Within HSE06 hybrid DFT, a complex of a tin dopant on a hafnium site and a hydrogen interstitial defect (Sn_Hf–H_i) in monoclinic HfO2 (remark: shallow levels aren't counted) is found to have a highest stable charge state q_max of 1 e and a minimum stable charge of -3 e. Within HSE06 hybrid DFT, a complex of an aluminum dopant on a silicon site and a magnesium dopant on a silicon site (Al_Si–Mg_Si) in 4H-SiC in P6_3mc (remark: shallow levels aren't counted) is found to have a highest stable charge state q_max of 0 e and a minimum stable charge of -3 e.